Calculated properties

Crystal	Symmetry	Case	Functional	Lowest Γ-point phonon frequency excluding acoustic modes (imaginary reported as negative) [cm^-1]
Ba2GaAl	R3m, rhombohedral	(0001)-plane biaxial strain: +4.5%	PET-OMat-S (machine-learned potential)	27.50
Pb2HgSTe2	Imm2, orthorhombic	-	PBEsol	-26.30